Crystal, Space group, Functional, Bulk modulus [GPa]
CsSrRu4As4, Cmmm, r2SCAN meta-GGA, 67